DFT results

DFT (PBEsol) predicts that a neutral hydrogen interstitial in LaYCl$_6$ [P$\bar{6}$] (24-atom supercell, referenced to the pure elements) has a formation enthalpy of 2.65 eV. PET-OMat-S (machine-learned potential) predicts that a neutral lithium interstitial in GaAl$_2$As$_3$ [Imm2] (30-atom supercell, referenced to the pure elements) has a formation enthalpy of -0.29 eV. DFT-LDA predicts that a neutral molybdenum-on-tellurium antisite (site 3 of 3) in ordered MoSe$_{0.5}$Te$_{1.5}$ [P3m1] (24-atom supercell, referenced to the pure elements) (remark: doubtful: it includes the strain energy of another functional's geometry) has a formation enthalpy of 4.45 eV. DFT (PBEsol) gives the neutral indium vacancy in InGaO$_3$ [R3c] (40-atom supercell, referenced to the pure elements) a formation enthalpy of 8.70 eV. r2SCAN meta-GGA predicts that a neutral Li-on-Mn antisite in LiMnNbO4 [P4322] (28-atom cell, from the pure elements) (remark: doubtful: it includes the strain energy of another functional's geometry) has a formation enthalpy of -0.06 eV. SCAN predicts that the neutral aluminum vacancy (site 1 of 3) in Ag$_2$Al$_5$ [R$\bar{3}$m] (Al-rich limit, 28-atom supercell) (remark: doubtful: it includes the strain energy of another functional's geometry) has a formation enthalpy of 0.83 eV. MACE-MPA-0 (machine-learned potential) predicts that a neutral tantalum-on-niobium antisite in ordered YTa$_{0.5}$Nb$_{0.5}$O$_4$ [C2] (48-atom supercell, referenced to the pure elements) has a formation enthalpy of -0.95 eV. r2SCAN meta-GGA gives a neutral germanium-on-silicon antisite (next to 3 C) in ordered Si$_{2.5}$Ge$_{0.5}$C$_2$ [Cm] (30-atom supercell, referenced to the pure elements) a formation enthalpy of 1.09 eV. DFT (PBE) predicts that the neutral oxygen vacancy (site 2 of 4) in ordered Hf$_{0.5}$Zr$_{0.5}$O$_2$ [P2$_1$/m] (24-atom supercell, referenced to the pure elements) has a formation enthalpy of 6.02 eV. DFT (PBE) gives the neutral germanium vacancy in ordered Ge$_{0.2}$Si$_{0.8}$ [C2] (Ge-rich limit, 30-atom supercell) (remark: doubtful: it includes the strain energy of another functional's geometry) a formation enthalpy of 3.44 eV. PET-OMat-S (machine-learned potential) gives the neutral aluminum vacancy in ordered AlSb$_{0.25}$As$_{0.75}$ [P$\bar{4}$2m] (in-plane strain: +1.5% biaxial, plane: (001), cell size: 64 atoms, μ$_i$ = μ$_i$(pure element)) a formation enthalpy of 3.06 eV. PET-MAD-S 1.6 (machine-learned potential) predicts that the neutral silicon vacancy in Cr3Si-type Nb$_3$Si (Nb-rich limit, 32-atom supercell) has a formation enthalpy of 2.65 eV. DFT (PBEsol) gives neutral interstitial selenium in ordered CdSe$_{0.5}$Te$_{0.5}$ [P$\bar{4}$m2] (in-plane strain: +2% biaxial, plane: (001), cell size: 32 atoms, μ$_i$ = μ$_i$(pure element)) a formation enthalpy of 0.78 eV. DFT (PBEsol) gives a neutral Ga vacancy (site 4 of 4) in Ga4SeS3 [Pm] (32-atom cell, from the pure elements) a formation enthalpy of 2.77 eV. PBE+D3(BJ) predicts that a neutral Se vacancy (next to 3 V) in VTaSe4 [P-6m2] (under -0.8% of biaxial strain in the (0001) plane, 24-atom cell, from the pure elements) has a formation enthalpy of 2.06 eV. TPSS predicts that a neutral molybdenum-on-tungsten antisite (site 1 of 2) in NbW$_2$MoS$_8$ [P3m1] (36-atom supercell, referenced to the pure elements) (remark: doubtful: it includes the strain energy of another functional's geometry) has a formation enthalpy of -0.25 eV. SevenNet-0 (machine-learned potential) gives a neutral Ta vacancy in Ti2TaN3 [P-3m1] (48-atom cell, from the pure elements) a formation enthalpy of 0.97 eV. LAK predicts that a neutral Sb-on-P antisite in Al6As3SbP2 [Cm] (36-atom cell, from the pure elements) (remark: doubtful: it includes the strain energy of another functional's geometry) has a formation enthalpy of 1.63 eV. r2SCAN+rVV10 predicts that a neutral titanium-on-aluminum antisite in gamma-titanium monoaluminide [P4/mmm] (Ti-rich limit, 32-atom supercell) (remark: doubtful: it includes the strain energy of another functional's geometry) has a formation enthalpy of 0.26 eV. DFT (PBEsol) gives a neutral Si vacancy in TiGeCSi [P3m1] (36-atom cell, from the pure elements) a formation enthalpy of 2.23 eV. DFT (PBEsol) gives the neutral arsenic vacancy in ZnSiAsSb [R3m] (28-atom supercell, referenced to the pure elements) a formation enthalpy of 2.06 eV. DFT (PBEsol) predicts that the neutral oxygen vacancy (site 1 of 4) in K$_3$Ta$_2$NbO$_9$ [P4/mmm] (30-atom supercell, referenced to the pure elements) has a formation enthalpy of 6.06 eV. r2SCAN meta-GGA gives the neutral silicon vacancy (site 2 of 3) in ordered Sn$_{0.25}$Si$_{0.25}$Ge$_{0.5}$ [P1] (24-atom supercell, referenced to the pure elements) (remark: doubtful: it includes the strain energy of another functional's geometry) a formation enthalpy of 1.64 eV. r2SCAN+rVV10 predicts that a neutral S vacancy (site 1 of 4) in TaMo3S8 [Pmm2] (24-atom cell, from the pure elements) has a formation enthalpy of 3.52 eV.